- t-HfO2: DFT (PBEsol) average phonon linewidth-to-frequency ratio at 300 K from the Boltzmann transport equation with PBEsol 6.8 %, smallest principal value of the PBEsol lattice thermal conductivity tensor at 300 K 3.54 W m-1 K-1, ratio of highest to lowest directional phonon thermal conductivity at 300 K calculated with PBEsol 1.3, maximum directional κ_lat at T = 300 K from the phonon BTE with PBEsol force constants 4.44 W m-1 K-1, mean free path at which the normalised cumulative κph reaches 0.5 at 300 K in PBEsol BTE calculations 1.8 nm, PBEsol-BTE mean phonon thermal conductivity at 300 K neglecting phonon-isotope scattering 4.14 W m-1 K-1
- CdUO4 [Cmmm]: DFT (PBEsol) average phonon linewidth-to-frequency ratio at 300 K from the Boltzmann transport equation with PBEsol 2.5 %, lowest directional κL at 300 K from the PBEsol phonon Boltzmann transport equation 5.24 W m-1 K-1, max/min anisotropy ratio of κ_lat at 300 K from Boltzmann transport calculations using the PBEsol functional 2.53, maximum directional κ_lat at T = 300 K from the phonon BTE with PBEsol force constants 13.27 W m-1 K-1, mean free path at which the normalised cumulative κph reaches 0.5 at 300 K in PBEsol BTE calculations 27.4 nm, PBEsol-BTE mean phonon thermal conductivity at 300 K neglecting phonon-isotope scattering 8.86 W m-1 K-1
- corundum-type Rh2O3: DFT (PBEsol) average phonon linewidth-to-frequency ratio at 300 K from the Boltzmann transport equation with PBEsol 0.4 %, smallest principal value of the PBEsol lattice thermal conductivity tensor at 300 K 61.92 W m-1 K-1, ratio of highest to lowest directional phonon thermal conductivity at 300 K calculated with PBEsol 1.0, maximum directional κ_lat at T = 300 K from the phonon BTE with PBEsol force constants 63.64 W m-1 K-1, mean free path at which the normalised cumulative κph reaches 0.5 at 300 K in PBEsol BTE calculations 148.6 nm, PBEsol-BTE mean phonon thermal conductivity at 300 K neglecting phonon-isotope scattering 62.53 W m-1 K-1